Si(110) with H termination away from the reaction site, reaction SiHCl3(g) → SiHCl2* + Cl* (dissociative adsorption) at two top atoms that surface each other across a trough (bare Si and bare Si), lateral cell area of 1.25 nm²; RPBE//r2SCAN+rVV10 (remark: not checked against measurements); reactant adsorption energy (negative if bound) 0.16 eV; product energy referenced to the separated reactants -1.32 eV
polar orthorhombic (Pca21) HfO2 with Sr on 3.12% of the cation sites and compensating vacancies on 1.56% of the O sites, (001) film at +1% biaxial strain, one quasi-random Hf31SrO63 cell, uniform polarization reversal through the tetragonal structure; LDA (remark: not checked against measurements; the tetragonal structure is no minimum here, so the path may pass by others); polarisation switching barrier 72.6 meV per formula unit; energy of the polarization-reversed state with respect to the starting state, for a fixed dopant arrangement 24.5 meV per formula unit; ½ΔP on switching, c-axis component 49.3 μC/cm2
an isolated pair of neutral S and Cs atoms, lowest electronic state found, relative to the separate atoms; scalar-relativistic MP2 (remark: not checked against measurements); interatomic potential at 1.5 Å 23.89 eV; interatomic potential at 1.6 Å 15.72 eV; interatomic potential at 1.8 Å 6.385 eV; interatomic potential at 2 Å 1.750 eV; interatomic potential at 2.2 Å -0.603 eV; interatomic potential at 2.4 Å -1.799 eV
the gas-phase dissociation CCl3O → COCl2 + Cl, parent molecule: trichloromethoxy radical; r2SCAN-D4//ωB97X-D3(BJ) (remark: not checked against measurements); bond strength (BDE, 0 K) -0.47 eV
gas-phase ligand exchange SiCl4 + SiH2Cl2 → SiHCl3 + SiHCl3; PW6B95-D3(BJ)//ωB97X-D3(BJ) (remark: not checked against measurements); activation enthalpy at 298 K relative to the separated reactants on the singlet surface 169.9 kJ mol⁻¹
CuAu-type InGaAs$_2$, Ir$_{Ga}$ center, net magnetization 1 μB (q = +1), 2 μB (q = 0); HISS + one-dimensional multiphonon theory with HSE06 coupling (remark: the spin is unsure; from an extrapolated curve; other routes probably dominate; such values missed their lab check badly, and real capture can be far faster); σ$_n$(T = 300 K) for direct multiphonon capture of an electron at a defect of charge +1 1.1e-23 cm²
CuAl (C2/m), Al$_{i}$ center, unit cell angle β = 125°; r²SCAN (remark: not checked against measurements; its lowest form is Al on Cu's site plus Cu interstitial); effective energy of formation of the defect at 300 °C, stoichiometric crystal 0.89 eV; pairing energy (isolated defects minus complex) for Al on Cu's site and Cu interstitial 0.10 eV
surface-bound SiCl$_3$F on silicon-terminated Mo$_5$Si$_3$(110); rev-vdW-DF2 (remark: this method missed its lab check on binding energies); harmonic Gibbs free energy of adsorption at 10 Pa and 200 °C 0.83 eV; harmonic Gibbs free energy of adsorption at 10 Pa and 300 °C 1.06 eV; harmonic Gibbs free energy of adsorption at 10 Pa and 400 °C 1.30 eV
zinc blende GaN with B on 8.33% of the cation sites, stress-free, one quasi-random Ga44B4N48 cell; r²SCAN (remark: not checked against measurements); energy referenced to the wurtzite polymorph 11.3 meV per formula unit
gaseous As(OMe)2⁻, singlet, anion of: dimethoxoarsenic; ωB97X-D3(BJ); Hirshfeld charge on As -0.26 e; Hirshfeld charge summed over the atoms of a single methoxo ligand -0.37 e
free-standing (0001) film of 6 cation layers cut from layered hexagonal (P63/mmc) AlN, pristine surface, indexed using lattice parameters 3.3, 3.3 and 4.1 Å; one-shot HSE06 on r2SCAN+rVV10 orbitals and geometries (remark: this method missed its lab check; the k-mesh can miss a band edge); ionisation potential from the bulk valence band maximum averaged over the two faces 5.58 eV
amorphous InGaZnO_x (In/Ga/Zn molar ratio 2/1/2), O atom (bonded to 2 In, 1 Ga and 1 Zn; to 3 In and 1 Zn without the defect; 2.96 Å from the defect) at interstitial H (charge -1; as a hydroxyl; nearest metals Zn at 2.4 Å, Ga at 2.5 Å, Ga at 2.6 Å, In at 2.8 Å and Ga at 2.8 Å); r²SCAN (remark: not checked against measurements; a learned potential made the glass; the structure isn't a minimum in HSE06; it may ionize in a larger cell; metals trap two of the electrons, and in HSE06 such forms are almost never as stable as charge +1; includes a lasting rearrangement of the glass; without the cell's charged background, about 0.2 eV higher per unit of positive charge; with the core hole its sign may differ); O 1s binding energy shift without final-state effects, relative to the O average in the defect-free film -0.31 eV; defect-induced initial-state shift in the O 1s binding energy of the same atom 0.01 eV
CH3NCCH2 adsorbed on Si-terminated MnP-type RhSi(011) (axes b < a < c); detailed balance with unit sticking on RPBE//rev-vdW-DF2 (remark: the same calculation in rev-vdW-DF2 missed its lab check on binding energies); log10(k$_{des}$/s⁻¹) at 200 °C 6.5; log10(k$_{des}$/s⁻¹) at 300 °C 8.6; log10(k$_{des}$/s⁻¹) at 400 °C 10.1
Ir (Fm-3m), free-standing 1.77 nm thick (110) film, 13 atomic layers, 300 K, current along [001]; PBEsol on rescaled r2SCAN geometries (remark: not checked against measurements); Sharvin conductance per unit width with E$_F$ shifted by -0.2 eV 28.7 G₀/nm; Sharvin conductance per unit width with E$_F$ shifted by -0.1 eV 27.6 G₀/nm; Sharvin conductance per unit width with E$_F$ shifted by +0.1 eV 29.2 G₀/nm; Sharvin conductance per unit width with E$_F$ shifted by +0.2 eV 29.4 G₀/nm
sulfur at the Σ13 (510)[001] symmetric tilt boundary of face-centered cubic Cu, A = 0.98 nm² per solute; r²SCAN (remark: not checked against measurements); energy change on moving the solute from a substitutional site in bulk Cu to its most stable site on either fracture surface -2.79 eV
free-standing (001) slab of monoclinic (P21/c) ZrO$_2$ with 6 cation layers, NH-for-O exchange at a coverage of 2 per 27 Å² on each surface; r2SCAN+rVV10 (remark: the same calculation in HSE06 missed its lab check; sensitive to the arrangement of H; the k-mesh can miss a band edge); ionisation potential from the bulk valence band maximum averaged over the two faces 5.90 eV
the intermediate in the aqueous cleavage of the Si-O bond of Si(CH3)2F-OSiH3 (a cluster model of a low-k organosilicate) by HF2⁻, 3 further explicit waters, etchant at 1 mol/L, associative path; at this point: adduct; ωB97M-V/SMD//B3LYP-D4; Si-O Wiberg bond order (bond to the leaving group) 0.65; IAO net charge q(Si) of the central atom 1.73 e; leaving-oxygen IAO charge -0.98 e
α-quartz SiO$_2$ (P3$_2$21), V$_{O}$-P$_{Si}$, most stable configuration of each charge state; DD-r2SCAN (remark: the supercell may bias an open shell's anisotropy; not checked against measurements); dE_f/dε for biaxial strain in the (001) plane, tension positive, q = 0 63 meV/%; dE_f/dε for uniaxial stress ∥ [100] (ε > 0 in tension, q = 0, min. over orientations) 11 meV/%; rate of change of the formation energy with uniaxial-stress tensile strain along [100], q = 0, highest value over orientations 47 meV/%
gas-phase dissociative electron attachment e⁻ + SnMe3(OSiMe3) → SnMe2(OSiMe3) + CH3⁻; PBE0-D3(BJ)//ωB97X-D3(BJ) (remark: not checked against measurements); minimum energy thermochemically required for the reaction at 0 K 2.94 eV
GaP (F$\bar{4}$3m), As substituting for P at the (111) coherent twin boundary, rotational twin, charge state 0; r2SCAN (VASP); V$_{rel}$ (far from the fault) 4.3 Å³
Al(C$_2$H$_5$)$_3$I_ads → Al(C$_2$H$_5$)$_3$_ads + I_ads on aluminum-terminated Al$_3$Ti(110); harmonic transition-state theory on optB88-vdW//rev-vdW-DF2 (remark: the same calculation in rev-vdW-DF2 missed its lab check on barriers; only an estimate, as no saddle converged; a reactant or product has no intact minimum); log10 k$_{fwd}$ (s⁻¹) at 200 °C 10.2; log10 k$_{fwd}$ (s⁻¹) at 300 °C 10.7; log10 k$_{fwd}$ (s⁻¹) at 400 °C 11.1
B2 RhAl (Pm$\bar{3}$m), single-crystalline, (110) top surface, I ∥ [001], specularity parameter p = 0 at all surfaces; r2SCAN + a Boltzmann size-effect model (remark: not checked against measurements; its bulk resistivity comes from a calculation that missed its lab check); 295 K resistivity of a square nanowire, 5 nm × 5 nm cross-section 53.8 μΩ-cm; 295 K resistivity of a square nanowire, 10 nm × 10 nm cross-section 29.4 μΩ-cm; 295 K resistivity of a square nanowire, 20 nm × 20 nm cross-section 17.0 μΩ-cm
the gas-phase dissociative electron attachment e⁻ + MoCp2(OH) → MoCp2⁻ + OH; B2GP-PLYP-D3(BJ)//ωB97X-D3(BJ) (remark: not checked against measurements); minimum energy thermochemically required for the reaction at 0 K 2.47 eV
GaN capped with Si$_3$N$_4$ on its polar surfaces, N atom (bonded to 3 Si at 1.72 to 1.80 Å; 3.0 Å from the defect's centre; 4.2 Å into the amorphous Si3N4 from the interface at the Ga face (0001) of GaN) at an N vacancy (charge -1; 5.1 Å into the amorphous Si3N4 from the interface at the Ga face (0001) of GaN) in a stack; r2SCAN ΔSCF on HSE06 geometries (remark: atoms' shifts narrowly missed their lab check; one small model of the interface; includes a wider rearrangement of the stack); XPS binding-energy shift of N 1s from the same atom's defect-free value -0.93 eV